C36H30Ge2O2 (space group P-1, triclinic) | r2SCAN+rVV10 shifted to the HSE06 gap | 589 nm refractive index for polarization 31° off the c-axis 1.70 | 589 nm refractive index along an indicatrix axis inclined at 30° to b 1.78 | refractive index at 589 nm for light polarized at 53° to a 1.82
LiPuO2(AsO4) (space group P-1) | r2SCAN shifted to the HSE06 gap | 589 nm refractive index along an indicatrix axis inclined at 25° to b 1.84 | 589 nm refractive index for polarization 36° off the c-axis 1.85 | refractive index at 589 nm for light polarized at 47° to a 1.90
CsCrSn2Br8 (space group P-1) | r2SCAN+U+rVV10 shifted to the HSE06 gap | 589 nm refractive index along an indicatrix axis inclined at 26° to b 2.15 | refractive index at 589 nm for light polarized at 29° to a 2.21 | 589 nm refractive index for polarization 29° off the c-axis 2.26
CaMg2F6 (space group C2/m, monoclinic) | r2SCAN shifted to the HSE06 gap | n (λ = 589 nm, E nearly ⊥ bc) 1.37 | 589 nm refractive index for polarization 5° off the c-axis 1.38 | index of refraction along b at a wavelength of 589 nm 1.38; vs measured: CaMg2F6 (phase not stated): refractive index 1.411 (at 589 nm, greatest principal value)
C18H16O2 (space group P21/c, monoclinic) | r2SCAN+rVV10 shifted to the HSE06 gap | 589 nm refractive index for polarization 21° off the c-axis 1.75 | index of refraction along b at a wavelength of 589 nm 1.76 | refractive index at 589 nm for light polarized at 36° to a 1.96
BaHTe (space group R3m, rhombohedral) | r2SCAN+rVV10 shifted to the HSE06 gap | real part of the refractive index at 589 nm with the electric field perpendicular to c 2.52 | index of refraction for c-polarized light (589 nm) 2.61
TlCuTcF6 (space group P312) | r2SCAN shifted to the HSE06 gap | real part of the refractive index at 589 nm with the electric field perpendicular to c 1.00 | index of refraction for c-polarized light (589 nm) 1.52
TiHTeI (space group R3m, rhombohedral) | r2SCAN+rVV10 shifted to the HSE06 gap | real part of the refractive index at 589 nm with the electric field perpendicular to c 5.00 | index of refraction for c-polarized light (589 nm) 3.79
Na2MoO2F4·H2O (space group P212121, orthorhombic) | r2SCAN+rVV10 shifted to the HSE06 gap | refractive index at 589 nm for light polarized along a 1.70 | index of refraction along b at a wavelength of 589 nm 1.58 | index of refraction for c-polarized light (589 nm) 1.66
Rb3Bi2Br3Cl6 (space group P321) | r2SCAN shifted to the HSE06 gap+SOC | real part of the refractive index at 589 nm with the electric field perpendicular to c 2.10 | index of refraction for c-polarized light (589 nm) 2.14
BaDy2PdO5 (space group P4/mbm, tetragonal) | r2SCAN shifted to the HSE06 gap | real part of the refractive index at 589 nm with the electric field perpendicular to c 2.17 | index of refraction for c-polarized light (589 nm) 2.27
AgPb(CO3)2 (space group C2/c, monoclinic) | r2SCAN shifted to the HSE06 gap | refractive index at 589 nm for light polarized at 14° to a 1.61 | index of refraction along b at a wavelength of 589 nm 1.51 | 589 nm refractive index for polarization 24° off the c-axis 1.80